Task: estimate the r2SCAN+rVV10 result for a surface Ge atom (bonded to 3 Ge, and to C of the adsorbate; 1.6 Å below the adsorbate-free surface's top heavy atom) beside reacted InMe3 (split into C2H6In (on O) and CH3 (on Ge)) on (OH + H)/Ge(100)-(2×1) (one pair per dimer, all OH on one side of the row) (surface concentration Γ = 0.78 nm⁻²) (remark: other products may be lower).
Answer: shortest Ge-Ge bond distance 2.44 Å, max. Ge-Ge bond distance 2.49 Å and d(Ge–C_ads) 1.97 Å